Calculated properties

Q: What does HSE give for Zn2CaBa3N2Sb2 (Pm)?
A: The average nearest-neighbor distance for calcium atoms is 2.350 angstrom and the average nearest-neighbor distance for barium atoms is 2.748 angstrom.

Task: estimate the HSE result for ZnCaBaNSb (P2_1/m).
Answer: average nearest-neighbor distance for calcium atoms 2.306 angstrom and average nearest-neighbor distance for barium atoms 2.804 angstrom